RPBE//rev-vdW-DF2 run on Al–Cl bond cleavage in adsorbed AlCl on W(110), leaving Al* and Cl* (remark: DFT didn't follow the whole path) finished: E_TS − E_IS, with the adsorbed reactant as initial state = 0.83 eV, E_TS relative to the gas-phase reactant = -1.69 eV
RPBE//rev-vdW-DF2 run on cyclo[C(CH₂CH₃)(SiH₂)CHCHCHCH]* → cyclo[C(CH₂CH₃)(SiH)CHCHCHCH]* + H* on Ru/Si-terminated CsCl-type RuSi(110) finished: E_TS − E_IS, with the adsorbed reactant as initial state = 0.55 eV
rev-vdW-DF2 run on detachment of one carbon atom from a C4* star to form CCC* and C* on NiSi₂(111) with Si termination, star-C4: three bare carbon atoms around a fourth (remark: this method missed its lab check; the surface itself rearranges; the barrier may be far too high, as the path may not begin at the reactant's lowest pose) finished: E_TS − E_IS, with the adsorbed reactant as initial state = 0.70 eV
rev-vdW-DF2 run on the reaction SiH3OC(CH3)(CHC(CH3)(O))* → acac* + SiH3* on Sc/Si-terminated ScSi(010) (axes c < a < b), acac: acetylacetonate (remark: this method missed its lab check; the program warned about an electronic state; a lower, chelated state may have been missed; it probably has a faster way to split) finished: E_TS − E_IS, with the adsorbed reactant as initial state = 0.19 eV
RPBE//rev-vdW-DF2 run on loss of one H atom from adsorbed CF₃CHO to the Rh(211) surface, leaving CF₃CO* and H* finished: E_TS − E_IS, with the adsorbed reactant as initial state = 0.29 eV, E_TS relative to the gas-phase reactant = -0.42 eV
RPBE//rev-vdW-DF2 run on the reaction SiClF* → SiCl* + F* on Si-terminated tetragonal WSi2(112) finished: E_TS − E_IS, with the adsorbed reactant as initial state = 0.77 eV
r²SCAN+rVV10//rev-vdW-DF2 run on the reaction cyclo[C(CH2CH3)CH2CH2CH2CH]* → cyclo[C(CH2CH3)CH2CH2CHCH]* + H* on Mo(110) (remark: the same calculation in rev-vdW-DF2 missed its lab check) finished: E_TS − E_IS, with the adsorbed reactant as initial state = 0.35 eV, E_TS relative to the gas-phase reactant = -1.62 eV
rev-vdW-DF2 run on the reaction Ru(EtCp)(dmpd)* → Ru(EtCp)* + dmpd* on Ru(0001) precovered with 5.0 O per nm², 1.59 nm² cell, dmpd: 2,4-dimethylpentadienyl (remark: this method missed its lab check on clean surfaces' barriers; the barrier may be too high, as the path starts above the reactants' lowest state; the path may rise further; only an estimate, as no saddle converged) finished: E_TS − E_IS, with the adsorbed reactant as initial state = 1.96 eV, E_TS relative to the gas-phase reactant = 0.41 eV
optB88-vdW//rev-vdW-DF2 run on the reaction Ir(acac)(CO)2* → Ir(CH3C(O)CC(CH3)O)(CO)2* + H* on Ir(211), acac: acetylacetonate (remark: the same calculation in rev-vdW-DF2 missed its lab check) finished: E_TS − E_IS, with the adsorbed reactant as initial state = 1.12 eV, E_TS relative to the gas-phase reactant = -3.12 eV
rev-vdW-DF2 run on reaction SiClOCH(CH2N(CH3)2)(CH3)* → SiOCH(CH2N(CH3)2)(CH3)* + Cl* on Ni/Si-terminated NiSi(010) (axes b < a < c) (remark: this method missed its lab check; the surface itself rearranges) finished: E_TS − E_IS, with the adsorbed reactant as initial state = 0.36 eV
optB88-vdW//rev-vdW-DF2 run on loss of one H atom from adsorbed CH₃N to the Al/Ir-terminated IrAl(110) surface, leaving CH₂N* and H* (remark: the same calculation in rev-vdW-DF2 missed its lab check) finished: E_TS − E_IS, with the adsorbed reactant as initial state = 0.88 eV
RPBE//rev-vdW-DF2 run on elementary step C₂H₄* + * → CH₂CH* + H* on Al₃Ti(110) with Al termination (remark: the reactant is unbound in this method, so this means little) finished: E_TS − E_IS, with the adsorbed reactant as initial state = 0.84 eV
RPBE//rev-vdW-DF2 run on elementary step Al(C₂H₅)₃I* → Al(C₂H₅)₂I* + C₂H₅* on θ-CuAl₂(001) with Al termination (remark: the saddle is mainly another motion than the bond's breaking) finished: E_TS − E_IS, with the adsorbed reactant as initial state = 0.40 eV
RPBE//rev-vdW-DF2 run on elementary step SiHF₂* → SiHF* + F* on Si-terminated MoSi₂(101̄1) (hexagonal phase) (remark: the surface itself rearranges; a pose with a barely broken bond is lower; the top lies below the separated reactants or products) finished: E_TS − E_IS, with the adsorbed reactant as initial state = -0.09 eV
rev-vdW-DF2 run on splitting of cyclo[CCH₂CHCHCHCH₂CH₂CH] into cyclo[CCHCH₂CH₂CHCHCHCH] and atomic hydrogen on silicon-terminated IrSi(011) (all species adsorbed, axes b < a < c) (remark: this method missed its lab check) finished: E_TS − E_IS, with the adsorbed reactant as initial state = 0.58 eV
rev-vdW-DF2 run on dissociation of SiH₄* into SiH₃* and H* on the Si-terminated C54 TiSi₂(111) surface precovered with 10.3 Cl atoms/nm², simulation cell of 1.36 nm² in the surface plane (remark: this method missed its lab check on clean surfaces' barriers; the surface itself rearranges; the layer rearranges into a lower form than its reference; the layer has a lower arrangement that the search missed; counts from the reactant's rearranged layer; the top may be too high, as its layer is in a higher form than the reactant's; may include a further rebuilding of the surface) finished: E_TS − E_IS, with the adsorbed reactant as initial state = 0.99 eV
rev-vdW-DF2 run on dissociation of adsorbed NH₂N into adsorbed NH₂ and N on Hf/N-terminated HfN(100) (remark: this method missed its lab check; the program warned about an electronic state) finished: E_TS − E_IS, with the adsorbed reactant as initial state = 0.76 eV
RPBE//rev-vdW-DF2 run on elementary step C₂H₄* → 2CH₂* on CoSi(100) (Co/Si-terminated) finished: E_TS − E_IS, with the adsorbed reactant as initial state = 1.17 eV, E_TS relative to the gas-phase reactant = 0.48 eV
RPBE//rev-vdW-DF2 run on CH₂CH* dissociation to CH₂C* + H* on Si-terminated PtSi(011) (cell axes ordered b < a < c) finished: E_TS − E_IS, with the adsorbed reactant as initial state = 2.05 eV
rev-vdW-DF2 run on loss of one H atom from adsorbed SiH₂F to the Si/Ti-terminated Ti₅Si₃(0001) surface, leaving SiHF* and H* (remark: this method missed its lab check; the program warned about an electronic state) finished: E_TS − E_IS, with the adsorbed reactant as initial state = 0.51 eV
optB88-vdW//rev-vdW-DF2 run on Ta(CH₃O)₂N* decomposition to Ta(CH₃O)₂* + N* on the N termination of ε-TaN(101̄1) (remark: the same calculation in rev-vdW-DF2 missed its lab check) finished: E_TS − E_IS, with the adsorbed reactant as initial state = 1.48 eV
r²SCAN+rVV10//rev-vdW-DF2 run on loss of one H atom from adsorbed CH₂OH to the Ni(111) surface, leaving CHOH* and H* (remark: the same calculation in rev-vdW-DF2 missed its lab check) finished: E_TS − E_IS, with the adsorbed reactant as initial state = 0.63 eV
RPBE//rev-vdW-DF2 run on the reaction Mo(NH)I* → Mo(NH)* + I* on Mo/N-terminated β-Mo2N(001) (remark: the program warned about an electronic state) finished: E_TS − E_IS, with the adsorbed reactant as initial state = 0.54 eV
rev-vdW-DF2 run on the reaction RhCl(CO)* → RhCl* + CO* on Si-terminated MnP-type RhSi(011) (axes b < a < c) (remark: this method missed its lab check; the barrier may be far too high, as the path may not begin at the reactant's lowest pose) finished: E_TS − E_IS, with the adsorbed reactant as initial state = 0.98 eV
RPBE//rev-vdW-DF2 run on reaction Ti(N(CH3)2)2Cl* → Ti(N(CH3)2)Cl* + N(CH3)2* on Al-terminated γ-TiAl(110) (remark: may include the slab's own magnetism) finished: E_TS − E_IS, with the adsorbed reactant as initial state = 0.86 eV
rev-vdW-DF2 run on elementary step SiHF₃* + * → SiF₃* + H* on Mo₅Si₃(110) with Si termination (remark: this method missed its lab check; the saddle is mainly another motion than the bond's breaking) finished: E_TS − E_IS, with the adsorbed reactant as initial state = 0.17 eV, E_TS relative to the gas-phase reactant = -0.06 eV
RPBE//rev-vdW-DF2 run on loss of one H atom from adsorbed COOH to the Al/Sc-terminated Al₃Sc(111) surface, leaving CO₂* and H* finished: E_TS − E_IS, with the adsorbed reactant as initial state = 0.62 eV
r²SCAN+rVV10//rev-vdW-DF2 run on splitting of a C6 chain into CCCC and C2 (all adsorbed) on the aluminum-terminated (110) face of Al₃Ta, chain-C6: a chain of bare carbon atoms (remark: the same calculation in rev-vdW-DF2 missed its lab check) finished: E_TS − E_IS, with the adsorbed reactant as initial state = 1.25 eV
RPBE//rev-vdW-DF2 run on the reaction BHCl* → BH* + Cl* on Cu(111) finished: E_TS − E_IS, with the adsorbed reactant as initial state = 0.64 eV